DFT results

At the PBEsol level, monoclinic ordered Mg₀.₂₅Cd₀.₅Hg₀.₂₅S in Pm, monoclinic shows a lowest optical phonon at the zone centre (negative if imaginary) of 29.74 cm⁻¹.